DFT results

crystal; space group; case; functional; remark; result; measured
MoSSe; Cm; sheet, 2 layers; r²SCAN+D3(BJ); doubtful; electron affinity (EA) 4.16 eV; -
Zn₄Se₂TeS; I4̄2m; (100) facet, slab thickness = 8.5 Å; PET-OMAD-S (machine-learned potential); -; γ_surf 0.84 J m-2; -
SnGeS₄; P2/m; -; PBE+D3(BJ); -; CBM effective mass 0.50 m_0; -
rhodium metal; Fm3̄m; (311) facet, slab thickness = 6.8 Å; PBE; -; DOS near EF (about ±0.2 eV) 1.687 states/eV per atom; -
BTO; Pm; neutral Ti-on-Ba antisite defect (Ti_Ba), 30-atom cell, chemical potentials of the pure elements; PBE; -; defect formation enthalpy ΔHf 2.30 eV; -
Zn₂MgHg₂S₂Te₃; Pm; -; PBEsol; -; "ρ 5.992 g cm⁻³; mean NN distance 2.575 Å; a 7.409 Å; lattice constant b 4.272 Å; lattice constant c 17.74 Å; cell angle beta (conventional cell) 98.08 deg"; -
tin platinum selenide (SnPt₂Se₆); R3̄; -; LDA; doubtful: it includes the strain energy of another functional's geometry; formation energy referenced to the P3̄m1 phases of PtSe₂ and SnSe₂ -34.27 meV per atom; -
MoWS₂Se₂; P3m1; neutral Mo-on-Se antisite defect (Mo_Se) (next to 3 Mo), 24-atom supercell at -1.5% equibiaxial strain parallel to (0001), pure elements as reservoirs; PBE; doubtful: it includes the strain energy of another functional's geometry; defect formation enthalpy ΔHf 4.27 eV; -
AlInPSb; Pm; -; PET-MAD-S 1.6 (machine-learned potential); -; B0 57 GPa; -
rock-salt CaO; Fm-3m; (110) surface, 13.3 Å film; HSE06@PBE; -; VBM depth below vacuum 4.85 eV; -
scandium aluminum nitride (ScAlN₂); R3̄m; neutral Sc vacancy defect (Vac_Sc), 28-atom cell, chemical potentials of the pure elements; SevenNet-0 (machine-learned potential); -; defect formation enthalpy ΔHf 7.91 eV; -
La-Sn compound LaSn₂; Cmmm; (100) facet, slab thickness = 4.5 Å; revPBE; doubtful: it includes the strain energy of another functional's geometry; γ_surf 0.74 J m-2; -
yttrium scandium indium nitride (Y₂ScInN₄); P4mm; N-site C (C_N) (next to 4 In, 1 Sc and 1 Y), substitution level 1/16; HSE03; -; "calculated maximum gap around the Fermi energy 0.887 eV; calculated energy separation between the highest filled and lowest empty states 0.000 eV"; -
β-tin(IV) nitride; -; -; PBE; doubtful: the gap is so narrow that the bands may be inverted; CBM effective mass 0.10 m_0; -
magnesium aluminum silicide (MgAl₂Si₂); P3̄m1; (112̄0) facet, slab thickness = 4.1 Å; PBEsol; -; electron affinity (EA) 4.26 eV; -
beta-Ga2Se3; Cc; -; PBE; -; calculated bandgap 1.10 eV; band gap 1.98 eV (β, 300 K, indirect, optical absorption)
tantalum niobium nitride (TaNbN); P4/nmm; (100) facet, slab thickness = 7.8 Å; LDA; -; E_vac − EF 3.95 eV; -
antifluorite Mg2Sn; Fm-3m; (110) surface, 7.1 Å film; PBE+D3(BJ); -; DOS near EF (about ±0.2 eV) 0.253 states/eV per atom; -
MgCr2S4; Fd-3m; Pd substituting for Cr, 25% Pd; r2SCAN; -; "a 10.19 Å; mean dopant-site bond length (CN = 6) 2.459 Å; ΔV/V (per-atom volumes) 0.462 %"; -
delta-titanium mononitride; -; Ti-site Mo (Mo_Ti), substitution level 1/16; LDA; doubtful; energy of substitution 3.16 eV; -
WSiC2; P3m1; -; PBEsol; -; ΔHf 0.29 eV atom⁻¹; -
LaNbO4; I41/a; (001) surface, 11.5 Å film; PBEsol; -; VBM depth below vacuum 6.90 eV; -
Zn₂Pb₆S₃Se₅; Pm; neutral Pb-on-S antisite defect (Pb_S) (next to 3 Pb), supercell of 32 atoms; PBEsol; doubtful: the moment doesn't fit the electron count, so bands are partly filled on this k-mesh; "net magnetic moment of the simulation cell (spin only) 1.667 μB; maximum site-projected spin moment 0.256 μB"; -
wurtzite zinc telluride; -; (101̄0) facet, slab thickness = 3.7 Å; PBEsol; -; "mean NN distance 2.558 Å; slab thickness d between the centres of the outermost atoms 1.875 Å; minimum nearest-neighbour distance 2.558 Å"; -